At the HSEsol level, a (100) surface slab of MgZrSb (thickness ≈ 11 Å, indices referred to the ordered cell) shows a work function of 4.05 eV.
According to TASK, rhombohedral Ta2NiAl3 [R-3m, #166] has a density of states within about 0.4 eV of the Fermi level of 0.485 states/eV per atom.